Ac$_2$NSeI (space group C2/m, No. 12) | DFT-r2SCAN | avg. distance from Se to its 5 NNs: 3.166 Å
Ca$_2$Mg$_2$SeS$_3$ (space group Amm2, No. 38) | DFT-HSE06 | avg. distance from Se to its 5 NNs: 2.735 Å